Computed values

When Nb2Ni3Pd3 (P2_1/m) is calculated with DFT (r2SCAN), the bulk modulus B is 221 GPa.

When CsTa9GaTe4 (P4/mmm) is calculated with DFT (r2SCAN), the bulk modulus B is 58 GPa.

When LiBC (Cmce) is calculated with DFT (r2SCAN), the bulk modulus B is 127 GPa.

When Cd2Cr3IrS8 (R-3m) is calculated with DFT (r2SCAN), the bulk modulus B is 95 GPa.